DFT results

## zinc-blende CdTe (F-43m), interstitial Li
r2SCAN+rVV10 results
lithium Bader net charge at a total defect charge of +1: 0.89 e